Computed values

When RuPt (space group P4/mmm) is calculated with GGA-PBEsol, the lowest optical phonon frequency at Γ (imaginary shown as negative) is 163.8 cm⁻¹. When ZrSn₂S₄Se₂ (space group Cm) (+0.75% (010) biaxial strain) is calculated with HSE06+D3(BJ), the lowest optical phonon frequency at Γ (imaginary shown as negative) is 40.76 cm⁻¹. When PbCdS₂ (space group P3m1) is calculated with r²SCAN+rVV10, the lowest optical phonon frequency at Γ (imaginary shown as negative) is 18.60 cm⁻¹. When BaYTe₂ (space group R3̄m) is calculated with MACE-MPA-0 (machine-learned potential), the lowest optical phonon frequency at Γ (imaginary shown as negative) is 77.98 cm⁻¹. We ran GGA-PBEsol on Ti₃InSi₂ (space group P4/mmm) and found that its lowest optical phonon frequency at Γ (imaginary shown as negative) is 83.56 cm⁻¹. When BeAg2SnTe4 (space group I-42m) is calculated with HSE, the lowest optical phonon frequency at Γ (imaginary shown as negative) is 42.26 cm⁻¹. We ran GGA-PBEsol on CdZnS₂ (space group Pmn2₁) (same cell size and shape as HgZnS₂) and found that its lowest optical phonon frequency at Γ (imaginary shown as negative) is 49.27 cm⁻¹. We ran r²SCAN on lanthanum lutetium oxide (space group Pnma) (-2% uniaxial strain parallel to [100]) and found that its lowest optical phonon frequency at Γ (imaginary shown as negative) is 75.00 cm⁻¹, its ⟨ε_∞⟩ is 4.367 and its polarization-averaged long-wavelength refractive index is 2.090.